First-principles data

Formula & Symmetry & Case & Functional & Remark & Surface energy [J/m²] \\
\hline
Ag2Cu3 & P4/nmm & (110) surface, 8.1 Å film & EAM (force field) & - & 1.10 \\
MoTi$_5$ (001) surface & P$\bar{1}$, #2 & 19.8 Å film & PBEsol & - & 1.96 \\
HgCdBeS$_3$ (11$\bar{2}$0) surface & P3m1, #156 & 7.8 Å film & vdW-DF3-opt1 & doubtful: it includes the strain energy of another functional's geometry & 0.30 \\
HgPbBaO$_2$Br$_2$ (010) surface & Cm, #8 & 6.2 Å film & HSE06 & - & 0.32 \\